Simulation summary

| compound | symmetry | functional | bulk modulus [GPa] |
|---|---|---|---|
| Eu2AsI | No. 166 | r2SCAN | 30 |
| PmMgAg2 | No. 225 | r2SCAN | 68 |
| LuCoBeSi | No. 36 | r2SCAN | 116 |
| Ca3Pb | No. 221 | r2SCAN | 30 |